P₂Se₃ (P2₁/c), free-standing 2D crystal, 1 monolayer by LDA -> CBM depth below vacuum 3.5 eV
wurtzite AlN (P63mc), (10-10) surface, 10.8 Å film by optB86b-vdW -> CBM depth below vacuum 3.2 eV; vs measured: AlN (wurtzite, P63mc): electron affinity 1.9 eV (298 K)
NaSnN (sodium tin nitride) (P6₃mc), (112̄0) facet, 8.3-Å-thick slab by r²SCAN+D3(BJ) -> CBM depth below vacuum 2.8 eV
Na₂Mg₂SbAs (110) (Pmma), 9.0-Å-thick slab by r2SCAN -> CBM depth below vacuum 2.8 eV